DFT results

Zn₂CdHgSe₄ in I-42m by LAK → CBM effective mass 0.11 m_0
SnB2TiS6 in R-3 by GGA-PBEsol (remark: doubtful: the gap is so narrow that the bands may be inverted) → CBM effective mass 0.34 m_0
Cd₂PbS₂Se in P1 by HLE16 → CBM effective mass 0.32 m_0
ordered Mg₀.₂Cd₀.₈S in I-4m2 by optB86b-vdW → CBM effective mass 0.15 m_0
Cu4Zn2Si2Se7S in Pm by GGA-PBEsol → CBM effective mass 0.10 m_0
Sr₂HfZrO₆ in I4/m by GGA-PBEsol → CBM effective mass 0.67 m_0
CsRbNa₂ZrTiO₆ in Amm2 by HSE → CBM effective mass 0.84 m_0
Ag₂HgGeSSe₃ in Cm by HLE16 → CBM effective mass 0.16 m_0